Formula & Theory & Remark & Hopping barrier on the upper terrace [eV] & Hopping barrier along the step's foot [eV] & Barrier for descending the step by a hop, from its upper edge [eV] & Ehrlich-Schwoebel barrier by a hop (descent saddle less terrace saddle) [eV] & Barrier for descending the step by exchange, from its upper edge [eV] & Ehrlich-Schwoebel barrier by exchange (descent saddle less terrace saddle) [eV] \\
\hline
Rh/Rh(111), single adatom at a B-type step with alternating Rh and Ta edge atoms & RPBE & the same calculation in r2SCAN+rVV10 missed its lab check on barriers; the added element's arrangement is assumed & 0.212 & 0.784 & 0.395 & -0.340 & 0.316 & -0.419 \\